Task: estimate the r2SCAN+rVV10 result for epitaxial Os strained to the in-plane lattice of Ta(100).
Answer: biaxial misfit strain (positive if stretched) (against bcc (100) at the same volume per atom) 8.7 %

Task: estimate the r2SCAN+rVV10 result for pseudomorphic iron on face-centred cubic cobalt (100).
Answer: biaxial misfit strain (positive if stretched) (against its own bcc (100)) -13.2 % and biaxial misfit strain (positive if stretched) (against fcc (100) at the same volume per atom) -2.6 %

Q: What does r2SCAN+rVV10 give for pseudomorphic V on Cu(100)?
A: The biaxial misfit strain (positive if stretched) (against its own bcc (100)) is -15.4 % and the biaxial misfit strain (positive if stretched) (against fcc (100) at the same volume per atom) is -5.0 %.

Q: What does r2SCAN+rVV10 give for pseudomorphic Al on bare TiN(100)?
A: The biaxial misfit strain (positive if stretched) (against its own fcc (100)) is 5.9 %.

Task: estimate the r2SCAN+rVV10 result for epitaxial Ti strained to the in-plane lattice of Ru(0001).
Answer: biaxial misfit strain (positive if stretched) (against its own hcp (0001)) -7.9 %

Task: estimate the r2SCAN+rVV10 result for epitaxial Zr strained to the in-plane lattice of W(100).
Answer: biaxial misfit strain (positive if stretched) (against fcc (100) at the same volume per atom) -1.3 %

Q: What does r2SCAN+rVV10 give for epitaxial Pt strained to the in-plane lattice of Au(100)?
A: The biaxial misfit strain (positive if stretched) (against its own fcc (100)) is 4.5 %.

Task: estimate the r2SCAN+rVV10 result for pseudomorphic Fe on bare TiC(100).
Answer: biaxial misfit strain (positive if stretched) (against its own bcc (100)) 7.0 %

Task: estimate the r2SCAN+rVV10 result for epitaxial Cu strained to the in-plane lattice of Fe(100).
Answer: biaxial misfit strain (positive if stretched) (against its own fcc (100)) 13.4 % and biaxial misfit strain (positive if stretched) (against bcc (100) at the same volume per atom) 1.0 %

Q: What does r2SCAN+rVV10 give for a pseudomorphic Ni film on the bare Ta-terminated θ-TaN(0001) surface?
A: The biaxial misfit strain (positive if stretched) (against its own fcc (111)) is 19.6 %.

Task: estimate the r2SCAN+rVV10 result for a pseudomorphic Ru film on the bare Ta-terminated θ-TaN(0001) surface.
Answer: biaxial misfit strain (positive if stretched) (against its own hcp (0001)) 8.7 %